{"formula": "ordered MgTe0.5Se0.5", "sg": "R3m", "xc": "HSEsol", "calculated band gap E_g [eV]": 2.55}
{"formula": "Sn3WO6", "sg": "C2/c", "xc": "DFT-HSE06", "p-type Fermi surface complexity factor calculated with the HSE06 hybrid functional": 2.5, "HSE06 hole effective mass along the lightest direction [m_e]": 3.03, "maximum effective mass of holes over all directions with the HSE06 hybrid functional [m_e]": 13.34, "smallest HSE06 direct gap between the top two valence bands near the band edge [eV]": 0.01, "assured p-type complexity factor at the HSE06 level": 2.4, "assured m*_DOS,h (HSE06) [m_e]": 6.01}
{"formula": "Ca2V2O7", "sg": "P-1", "xc": "DFT-r2SCAN", "conduction-band density of states effective mass [m_e]": 25.62, "density of states effective mass of holes m_dh [m_e]": 6.18, "minimum energy separation to the next conduction band for states near the CBM [eV]": 0.05, "effective electron mass m_n* in the direction of lowest mass [m_e]": 49.25, "splitting between the spin-up and spin-down conduction band minima [eV]": 0.00, "CB to CB+1 separation ΔE at the CBM k-point [eV]": 0.14}
{"formula": "stibnite Sb2S3", "sg": "Pnma", "xc": "a fit to the RPA's screening (on r2SCAN's bands)", "range-separation parameter μ [Å⁻¹]": 1.23}
{"formula": "FeB-type ZrGe", "xc": "DFT-r2SCAN", "electrical resistivity due to phonon scattering at 300 K in the direction of highest conductivity (r²SCAN plus any spin-orbit coupling correction) [μΩ-cm]": 25.22}
{"formula": "Mg5Cd6", "sg": "Cmmm", "case": "(131) surface", "xc": "DFT-r2SCAN", "surface formation energy [J/m²]": 0.59}
{"formula": "LiLa2SbO6", "sg": "P21/c", "case": "(100) surface", "xc": "DFT-r2SCAN", "surface formation energy [J/m²]": 1.05}
{"formula": "ScNiBC", "sg": "P4/nmm", "xc": "r2SCAN, quasi-harmonic to first order", "average linear CTE at 300 K (r2SCAN) [×10⁻⁶ K⁻¹]": 7.4, "r2SCAN average linear TEC in the range 300–1000 K [×10⁻⁶ K⁻¹]": 8.9, "Grüneisen γ (300 K, r²SCAN)": 1.40, "r2SCAN thermal pressure coefficient at 300 K [MPa/K]": 4.03}
{"formula": "NaBaSn2", "sg": "Amm2", "xc": "r2SCAN+rVV10", "elastic shear modulus [GPa]": 14, "Young's modulus of elasticity [GPa]": 35}
{"formula": "SrGa2O4", "sg": "P2_1/c", "xc": "r2SCANh", "high-frequency relative permittivity": 3.06, "lowest optical phonon frequency at Γ [cm⁻¹]": 53, "highest zone-centre phonon wavenumber with the longitudinal-optical (LO) correction [cm⁻¹]": 799}
{"formula": "Fe2GeO4", "sg": "Fd-3m", "case": "temperature: 300, mass of: O, mass: 4.0", "xc": "Boltzmann equation in the hybrid HSE06, with O's mass set to 4", "mean relative phonon linewidth at 300 K (BTE, HSE06, one element's mass changed) [%]": 1.23, "proportion of lattice thermal conductivity due to interband phonon tunnelling at 300 K (Boltzmann transport, HSE06, modified mass for one element) [%]": 2.47, "proportion of heat-carrying phonon scattering due to 4-phonon interactions at 300 K (Peierls-Boltzmann equation, HSE06 hybrid functional, one element assigned a different mass) [%]": 4.4, "MFP above which phonons carry half of the heat at 300 K (HSE06 Boltzmann transport, mass of one element altered) [nm]": 64.0}
{"formula": "MgNiSi2", "sg": "P2_1/m", "xc": "DFT-r2SCAN", "average volume per atom [Å³ per atom]": 14.7}
{"formula": "SrSn3S4", "sg": "R3m", "case": "carriers: holes", "xc": "a thermal average over PBEsol's bands (fitted to HSE06's, with spin-orbit coupling)", "valence-band conductivity effective mass based on HSE06 bands [m_e]": 0.343}
{"formula": "Lu3Sb5O12", "sg": "I-43m", "xc": "DFT-HSE06", "calculated band gap E_g [eV]": 4.21}
{"formula": "Hf7N8", "sg": "P-1", "case": "wavelength: 633, thickness: 10", "xc": "DFT-r2SCAN", "smallest principal plasma frequency ħω_p [eV]": 4.15, "principal plasma energy ratio ħω_p,mid/ħω_p,max": 0.87, "width of the transparency window above the lowest plasmon [eV]": 0.00, "reflectivity R(λ = 633 nm) [%]": 71, "Q_LSP (−ε′/ε″) at 633 nm": 1.50, "color coordinate L*": 80}
{"formula": "CaSiO3", "sg": "Imma", "experiment": "CaSiO3 (wollastonite, P-1): thermal conductivity 4.03 W/(m K) (polycrystal, 298 K)", "xc": "Boltzmann equation in r2SCAN", "r2SCAN coherence fraction κ_C/(κ_P + κ_C) at 300 K [%]": 9.50, "ratio of largest to smallest principal lattice thermal conductivity at 300 K from the phonon Boltzmann equation at the r²SCAN level": 1.16, "minimum principal component of κ_ph(300 K) from the BTE at the r²SCAN level [W/(m·K)]": 10.42, "mean fractional phonon linewidth ⟨Γ/ω⟩ at T = 300 K from r²SCAN [%]": 2.5, "BTE-calculated mean phonon thermal conductivity κ_ph at 300 K using the r²SCAN functional [W/(m·K)]": 11.29}
{"formula": "YPd2Ga", "sg": "Pnma", "xc": "Meep, on r2SCAN", "wire grid polarizer contrast ratio at 193 nm [dB]": 15.3, "transmission of the wire grid at 193 nm [%]": 26}
{"formula": "Ta2Cr2C3", "sg": "C2/m", "case": "wavelength: 555, thickness: 200", "xc": "PBEsol, for the best-conducting or the mean polarisation", "remark": "above a zero of ε1 at 0.47 eV that is too damped to count", "lowest plasmon energy for the most conductive or the average polarisation [eV]": 22.69}
{"formula": "Sc2Mg2Ti", "sg": "I4/mmm", "xc": "DFT-r2SCAN", "K_0 [GPa]": 53}
{"formula": "Sc4NiRh(112) surface", "sg": "I422", "xc": "DFT-r2SCAN", "work function φ [eV]": 3.40}
{"formula": "D019 Fe3Ga", "xc": "DFT-r2SCAN", "calculated band gap E_g [eV]": 0.00}
{"formula": "ZrRu3C", "sg": "Pm-3m", "xc": "DFT-r2SCAN", "E_form [eV/atom]": -0.37}
{"formula": "CuZn2GaS4", "sg": "I-42m", "xc": "PBEsol, with the gap widened to HSE06's", "ion-clamped dielectric constant (E_g increased to the HSE06 value)": 5.9, "static relative permittivity ε_r with the bandgap opened to match HSE06": 8.7}
{"formula": "Ca2CoRu3Si4", "sg": "P-4m2", "xc": "DFT-r2SCAN", "density [g cm⁻³]": 5.62, "E_compound − E_competing phases [meV/atom]": 19, "cohesive energy E_c [eV/atom]": 5.35, "total density of states (TDOS) at E_F [per eV per atom]": 0.52}
{"formula": "NdMg5Bi4", "sg": "P-3m1", "xc": "DFT-r2SCAN", "density [g cm⁻³]": 6.28, "E_compound − E_competing phases [meV/atom]": 30, "total density of states (TDOS) at E_F [per eV per atom]": 0.27}
{"formula": "LiBa2Ag3Bi4", "sg": "P-4m2", "xc": "DFT-r2SCAN", "average volume per atom [Å³ per atom]": 29.3}
{"formula": "BeCdGe2As4", "sg": "I-4", "xc": "ensemble Monte Carlo (on r2SCAN's valleys corrected by HSE06)", "percentage fall in electron velocity from its maximum on doubling the field [%]": 13, "maximum of the electron velocity–field curve [10⁷ cm/s]": 0.994, "electric field to reach 90% of the maximum electron drift velocity [kV/cm]": 12, "Monte Carlo electron mobility along the field [cm² V⁻¹ s⁻¹]": 1400, "average energy per electron in an electric field of 100 kV/cm [eV]": 0.422, "electron ⟨v⟩ over the first 50 nm travelled at F = 100 kV/cm [10⁷ cm/s]": 1.77}
{"formula": "V5GaC2", "sg": "P63/mmc", "xc": "r2SCAN+rVV10", "total magnetic moment per atom [μB per atom]": 0.00}
{"formula": "Na3Ag4Sb4", "sg": "Immm", "xc": "r2SCAN+rVV10", "average volume per atom [Å³ per atom]": 24.0}
{"formula": "Pb2La4I3", "sg": "P-3m1", "xc": "r2SCAN+rVV10", "K_0 [GPa]": 28}
{"formula": "CsCu3TiSe4", "sg": "P2", "xc": "DFT-r2SCAN", "K_0 [GPa]": 22}
{"formula": "Hf4C3N", "sg": "R-3m", "xc": "DFT-r2SCAN", "logarithmic average phonon frequency ω_log in r2SCAN [meV]": 36.6, "twice the first moment of the Eliashberg function α²F(ω) in r2SCAN [meV²]": 833}